Task: estimate the r2SCAN on HSE06 geometries result for an oxygen monovacancy next to a zinc substitutional on tin (V_O–Zn_Sn) in rutile SnO2 (charge +1, spin 1/2, about Cs symmetry, nucleus: Sn with 6 O at 2.04 to 2.08 Å, 4.77 Å from the atom with the most spin, mean of 2 alike).
Answer: net spin on the atom (in its Voronoi cell) 0.000 electrons

Task: estimate the optB88-vdW//rev-vdW-DF2 result for the reaction RuCp2* → Ru(cyclo[CCHCHCHCH])(Cp)* + H* on Ru(10-15) precovered with 8.9 CO per nm² (in-plane cell area 1.69 nm²) (remark: the same calculation in rev-vdW-DF2 missed its lab check on clean surfaces' barriers; it binds differently on the clean surface).
Answer: energy of the transition state less that on the clean surface, both relative to the gas 2.64 eV

Task: estimate the HSE06 result for interstitial H (charge 0; as unbonded H; nearest metals Ga at 2.6 Å, Ga at 2.9 Å, Ga at 2.9 Å, Ga at 2.9 Å and Ga at 3.0 Å) in Ga2O3 in the amorphous phase (remark: not checked against measurements; a learned potential made the glass; the structure isn't a minimum in HSE06).
Answer: energy relative to the mean of the two neighbouring charge states (positive if this form is never stable, counting only the hydride at -1) 2.05 eV

Q: What does r2SCAN give for an O atom (bonded to 2 In and 1 Ga; 2.76 Å from the defect) at an O vacancy (charge +2; the missing O was bonded to 1 In, 2 Ga and 1 Zn; nearest metals In at 2.3 Å, Zn at 2.4 Å, Ga at 2.6 Å, Ga at 2.7 Å and Ga at 3.1 Å) in amorphous In-Ga-Zn oxide (In:Ga:Zn = 3:2:1) (remark: such values missed their lab check; a learned potential made the glass)?
A: The quadrupole coupling C_Q of ¹⁷O is 5.81 MHz and the field-gradient asymmetry η is 0.28.